Calculations on polar orthorhombic ZrO2 (space group 29) with a cation-site Ti fraction of 12.5% (stress-free, one quasi-random Zr28Ti4O64 cell) with r²SCAN yield a one third of the trace of the static dielectric tensor at fixed strain of 33.4, a clamped static relative permittivity along a (long axis) of 24.5, a static dielectric tensor component ε_22 at constant strain of 36.6 and a static relative permittivity ε_r along the polar c-axis at constant strain of 39.3.

With r²SCAN, we obtain for polar orthorhombic HfO2 containing Si on 6.25% of cation sites and uncompensated V_O on 3.12% of O sites (stress-free, one quasi-random Hf30Si2O62 cell) (remark: not checked against measurements) a one third of the trace of the static dielectric tensor at fixed strain of 22.4, a tr(ε_∞)/3 of 4.96, a clamped static relative permittivity along a (long axis) of 19.3, a static dielectric tensor component ε_22 at constant strain of 24.6 and a static relative permittivity ε_r along the polar c-axis at constant strain of 23.4.

Calculations on polar orthorhombic (Pca21) ZrO2 with In on 6.25% of the cation sites and compensating vacancies on 1.56% of the O sites ((001) film at 0% biaxial strain, one quasi-random Zr30In2O63 cell) with GGA-PBEsol (remark: not checked against measurements) yield a one third of the trace of the static dielectric tensor at fixed strain of 25.9, a static dielectric constant normal to the film at fixed strain of 28.0, a tr(ε_∞)/3 of 5.46, a clamped static relative permittivity along a (long axis) of 22.1, a static dielectric tensor component ε_22 at constant strain of 27.7 and a static relative permittivity ε_r along the polar c-axis at constant strain of 28.0.

Calculations on monoclinic (P21/c) Hf0.5Zr0.5O2 where Al occupies 3.12% of the cation sites and F occupies 1.56% of the anion sites (stress-free, one quasi-random Zr16Hf15AlO63F cell) with GGA-PBEsol yield a one third of the trace of the static dielectric tensor at fixed strain of 19.1, a lowest principal static κ at fixed strain of 15.8, a middle eigenvalue of the static dielectric tensor at fixed strain of 20.0 and a largest eigenvalue of the static dielectric tensor at fixed strain of 21.6.

With LDA, we obtain for ZrO2 (polar orthorhombic Pca2₁) doped with Dy on 6.25% of the cation sublattice and charge-balanced by vacancies on 1.56% of O sites (stress-free, one quasi-random Zr30Dy2O63 cell) a one third of the trace of the static dielectric tensor at fixed strain of 25.1, a clamped static relative permittivity along a (long axis) of 21.1, a static dielectric tensor component ε_22 at constant strain of 26.4 and a static relative permittivity ε_r along the polar c-axis at constant strain of 27.7.

Calculations on HfO2 (polar orthorhombic Pca2₁) doped with Sr on 3.12% of the cation sublattice and charge-balanced by vacancies on 1.56% of O sites ((001) film at +3% biaxial strain, one quasi-random Hf31SrO63 cell) with LDA (remark: not checked against measurements) yield a one third of the trace of the static dielectric tensor at fixed strain of 25.1, a static dielectric constant normal to the film at fixed strain of 25.2, a tr(ε_∞)/3 of 5.09, a clamped static relative permittivity along a (long axis) of 21.4, a static dielectric tensor component ε_22 at constant strain of 28.6 and a static relative permittivity ε_r along the polar c-axis at constant strain of 25.2.

Calculations on t-phase HfO2 (P42/nmc) with 6.25% Ba (cation-site basis) and 3.12% compensating O vacancies (O-site basis) (clamped to the polar phase's (001) plane at +2% biaxial strain, in its own lowest orientation, one quasi-random Hf30Ba2O62 cell) with LDA (remark: the same calculation in r2SCAN+rVV10 missed its lab check; the tetragonal cell is distorted, and is tetragonal only on average) yield a one third of the trace of the static dielectric tensor at fixed strain of 27.6, a static permittivity normal to the film at fixed strain, with its fourfold axis in the film's plane of 31.3, a lowest principal static κ at fixed strain of 22.7, a middle eigenvalue of the static dielectric tensor at fixed strain of 28.4 and a largest eigenvalue of the static dielectric tensor at fixed strain of 31.6.

Calculations on monoclinic (P21/c) HfO2 with N on 3.12% of the anion sites and F on 3.12% of the anion sites (stress-free, Hf32O60N2F2 cell) with GGA-PBEsol yield a one third of the trace of the static dielectric tensor at fixed strain of 18.0, a lowest principal static κ at fixed strain of 15.2, a middle eigenvalue of the static dielectric tensor at fixed strain of 18.9 and a largest eigenvalue of the static dielectric tensor at fixed strain of 20.0.